First-principles data

Compound  Space group  Theory  Calculated band gap Eg [eV]  experiment
PbSn2F6  P-1  DD-r2SCANH with spin-orbit coupling  5.13  -
KSc2InSe4  P2/m  DD-r2SCANH with spin-orbit coupling  1.17  -
Ne2MoS2  P3m1  GW (G0W0 from r2SCAN)  2.40  -
Rb8Fe2Au7As2  I4/mmm  r2SCAN  0.00  -
ScNb7O12  R3  DD-r2SCANH with spin-orbit coupling  1.70  -
cubic MnZrF6  -  r2SCAN+U  4.71  -
GeTe  P-43m  HSE06  0.42  GeTe (R3m): optical gap = 0.8 eV (crystalline, approximate absorption edge, probably Burstein-shifted above the true gap)
SrLaTaO5  C2  HSE06  5.26  -